Simulation summary

Within RPBE ΔSCF on r2SCAN+rVV10 geometries, an N atom (bonded to C and Ta, and to Ru of the surface) of intact adsorbed Ta(NtBu)(NEt2)3 on bare Ru(0001) (coverage 0.63 per nm²) (remark: its lab check passed, but had no case like this) is found to have a N 1s binding energy (referenced to the Fermi level, calibrated to one measured line) of 396.78 eV.

Within ωB97M-V//ωB97X-D3(BJ), the gas-phase dissociation SbMe2(NiPr2)⁺ → SbMe(NiPr2)⁺ + CH3 (remark: not checked against measurements; the ion is at best metastable) is found to have an energy of dissociation at 0 K of 1.67 eV.

Within PBEsol on HSE06 geometries, Zr on La's site next to interstitial O in hexagonal La2O3 in P-3m1 (charge 0, spin 1/2, about Cs symmetry, nucleus: La with 8 O at 2.38 to 2.98 Å, 2.98 Å from the atom with the most spin, mean of 2 alike) (remark: this charge is never the stable one) is found to have a ∫(ρ↑ − ρ↓) dV over the atom's Voronoi cell of -0.007 electrons.

Os_Mg in MgO in Fm-3m, #225 (charge -1, spin 1/2, about D4h symmetry, nucleus: Os with 6 O at 2.19 to 2.43 Å, part of the defect and with the most spin) was studied in DD-PBE0 on HSE06 geometries (remark: transition-metal guests' couplings missed their lab check; the orbital term is left out, and may be large; the isotropic part lacks core polarization), where its ¹⁸⁹Os anisotropic hyperfine parameter b (A∥ = a + 2b) equals 43.0 MHz.

an O vacancy near the interface of amorphous Al2O3 on monolayer WSe2 (4.3 Å into the amorphous Al2O3 from interface 2, at a site bonded to 3 Al) was studied in r2SCAN+rVV10 (remark: one site in one model; includes a wider rearrangement of the stack; the defect moves or rebonds away from this site; not converged with the cell's size; a lower structure may be missing; the same calculation in HSE06 missed its lab check), where its U_eff = E(q+1) + E(q−1) − 2E(q) at q = +1 equals -1.44 eV.

Within r2SCAN+rVV10//rev-vdW-DF2, HCO(ads) on Ir(211) with an initial EtCp coverage of 1.6 per nm² (in-plane cell area 1.82 nm²) (remark: the same calculation in rev-vdW-DF2 missed its lab check on clean surfaces; the clean surface's cell may differ in width) is found to have a change in E_ads with respect to the pristine surface (positive = less strongly bound) of 0.00 eV.

Within r²SCAN, an added oxygen atom in amorphous W39Si23N38 (mean of the model structures) (remark: not checked against measurements; a most stable site has a host atom moved to another place, and a lower one may have been missed; a site's energy may be too low, if the glass itself settled; a cell of the glass isn't fully settled; a learned potential made the glass) is found to have a zero-point correction to the solution energy at the most stable site (from triplet O2 gas) of 0.05 eV.

Within rev-vdW-DF2//r2SCAN+rVV10, adsorbed ZrCl4 on a hydroxylated α-Al2O3(1-102) slab with 4.1 terminal OH and 4.1 bridging OH per square nanometre (molecularly adsorbed at 0.82 per nm²) (remark: not checked against measurements; a bond of the surface opens) is found to have an energy of adsorption, negative when adsorption is favorable of -2.85 eV.

Within G0W0@ωB97X-D3(BJ)//ωB97X-D3(BJ), gaseous CrBr2 (name: chromium dibromide) (remark: not checked against measurements) is found to have an IE of occupied level 1, numbered from the top with degenerate levels merged of 9.8 eV, an IE of occupied level 2, numbered from the top with degenerate levels merged of 10.3 eV, an IE of occupied level 3, numbered from the top with degenerate levels merged of 10.8 eV, an IE of occupied level 4, numbered from the top with degenerate levels merged of 10.9 eV, an IE of occupied level 5, numbered from the top with degenerate levels merged of 11.0 eV and an IE of occupied level 6, numbered from the top with degenerate levels merged of 11.0 eV.

One N2 molecule in x = 1.5 composition of a-SiOₓ modeled by Si44O66 (at the minimum-energy site of one simulation cell, centre 3.02 Å from the closest atom of the guest-free glass, closest contact N···O = 2.94 Å) was studied in rev-vdW-DF2 on r2SCAN+rVV10 geometries (remark: not checked against measurements; the glass is a bond-switching model), where its E(host + dissolved gas) − E(host) − E(free gas) equals -0.19 eV.

wurtzite Al0.75Sc0.25N with 4.17% Hf on the cation sublattice and 4.17% C on the anion sublattice (fully relaxed, one Al34Sc12Hf2C2N46 SQS, lowest unconstrained polarization switching pathway found for 48 f.u.) was studied in r2SCAN+rVV10 (remark: not checked against measurements), where its switching barrier Eb equals 62.3 meV per formula unit.

A C atom (bonded to H and 2 C, and to Mo of the surface) of intact adsorbed (benzene)(1,3-cyclohexadiene)ruthenium on Mo(110), with half a layer of O in threefold hollows (2×1) (coverage 0.89 per nm²) was studied in RPBE ΔSCF on r2SCAN+rVV10 geometries (remark: not checked against measurements; partly dissociated, with a bond stretched by over 18%; at best metastable, as a reacted form is lower), where its core-level C 1s binding-energy shift (relative to C bonded to H, 2 C and Ru in gaseous Ru(C6H6)(chd), a mean over 6 such atoms, after adding the adsorbate-free surface's work function) equals -1.37 eV.

Within r²SCAN, an O atom (bonded to 3 Ga and 1 Zn; 3.09 Å from the defect) at an O vacancy holding one H (charge +1; as H on metal; the missing O was bonded to 2 Ga; nearest metals Ga at 1.8 Å, Ga at 2.4 Å, Zn at 2.7 Å, Ga at 2.9 Å and Zn at 3.0 Å) in amorphous InGaZnO_x (In/Ga/Zn molar ratio 1/4/1) (remark: such values missed their lab check; a learned potential made the glass; the sign means little, as η is near 1) is found to have a ¹⁷O QCC (C_Q) of 1.15 MHz and a η (EFG) of 0.91.

Within ωB97M-V//ωB97X-D3(BJ), the gas-phase dissociative ionization e⁻ + PtHMe(cod) → PtHMe⁺ + cod + 2 e⁻ (cod: 1,5-cyclooctadiene) (remark: not checked against measurements) is found to have a thermodynamic threshold energy at 0 K of 11.22 eV.

Within r2SCAN on HSE06 geometries, Co_Ti in rutile TiO2 (charge -1, spin 2, about D2h symmetry, nucleus: Co with 6 O at 1.97 to 2.01 Å, part of the defect and with the most spin) (remark: transition-metal guests' couplings missed their lab check; the ground state is unsure; the orbital term is left out, and may be large; in a test radical the isotropic part was over 25% off the all-electron value) is found to have a one-third of the trace of the ⁵⁹Co hyperfine tensor of -138 MHz and a ⁵⁹Co dipolar hyperfine term A_dip (A∥ = A_iso + 2A_dip) of 41.4 MHz.

gaseous RuBr2 (name: ruthenium dibromide) was studied in binary-encounter-Bethe (BEB) theory on Hartree-Fock orbitals with an ωB97M-V threshold (remark: not checked against measurements), where its total cross section for ionization by electron impact at 10 eV equals 0.00367 Å² and its total cross section for ionization by electron impact at 12 eV equals 0.453 Å².